Within r2SCAN+rVV10, Mo adatom on free-standing monolayer 2H-MoTe₂ (remark: the same atoms are lower as another defect; not checked against measurements) is found to have a binding energy of the free neutral atom to the sheet (positive if bound) of 1.04 eV.
the intralayer interstitial H_i in unsupported monolayer InSe was studied in HSE06 (remark: not checked against measurements), where its binding energy of the free neutral atom to the sheet (positive if bound) equals 0.72 eV.
Within r2SCAN+rVV10, interstitial H inside the layer in free-standing monolayer 2H-MoS2 (remark: the same atoms are lower as another defect; not checked against measurements) is found to have a binding energy of the free neutral atom to the sheet (positive if bound) of 0.58 eV.
O adatom (on Se face) on free-standing Janus 2H-MoSSe monolayer was studied in HSE06 (remark: not checked against measurements), where its binding energy of the free neutral atom to the sheet (positive if bound) equals 2.15 eV.
Ru adatom on free-standing monolayer 2H-MoSe₂ was studied in rev-vdW-DF2 (remark: the same atoms are lower as another defect; not checked against measurements), where its binding energy of the free neutral atom to the sheet (positive if bound) equals 2.81 eV.
Within r2SCAN+rVV10, Ni adatom on a freestanding 1T-phase HfS₂ monolayer (remark: not checked against measurements) is found to have a binding energy of the free neutral atom to the sheet (positive if bound) of 4.22 eV.
an adatom of Pd on free-standing monolayer 2H-WSe2 was studied in rev-vdW-DF2 (remark: not checked against measurements), where its binding energy of the free neutral atom to the sheet (positive if bound) equals 1.97 eV.
Within rev-vdW-DF2, a single Au adatom on 4% biaxially tensile-strained freestanding monolayer 2H-WS₂ (remark: not checked against measurements) is found to have a binding energy of the free neutral atom to the sheet (positive if bound) of 0.85 eV.
Within rev-vdW-DF2, Ag adatom on a freestanding 1T-phase SnS₂ monolayer (remark: depends on the cell's size; a carrier spreads over the cell; not checked against measurements) is found to have a binding energy of the free neutral atom to the sheet (positive if bound) of 1.73 eV.
Within r2SCAN+rVV10, free-standing GaS monolayer with an Sn adatom (remark: not checked against measurements) is found to have a binding energy of the free neutral atom to the sheet (positive if bound) of 0.82 eV.
Within rev-vdW-DF2, the in-layer Pt interstitial defect in free-standing ML 1T-PtSe₂ (remark: the same atoms are lower as another defect; not checked against measurements) is found to have a binding energy of the free neutral atom to the sheet (positive if bound) of 3.16 eV.
Within rev-vdW-DF2, an adatom of Ti on free-standing monolayer 1T-PtS2 (remark: the same atoms are lower as another defect; not checked against measurements) is found to have a binding energy of the free neutral atom to the sheet (positive if bound) of 5.43 eV.
Within HSE06, Ti adatom (on S face) on free-standing Janus 2H-WSSe monolayer (remark: not checked against measurements) is found to have a binding energy of the free neutral atom to the sheet (positive if bound) of 1.99 eV.
Pd adsorbed on free-standing single-layer h-BN was studied in rev-vdW-DF2 (remark: not checked against measurements), where its binding energy of the free neutral atom to the sheet (positive if bound) equals 1.13 eV.
Within HSE06, Ti adatom on a freestanding 1T-phase ZrSe₂ monolayer (remark: depends on the cell's size; not checked against measurements) is found to have a binding energy of the free neutral atom to the sheet (positive if bound) of 3.68 eV.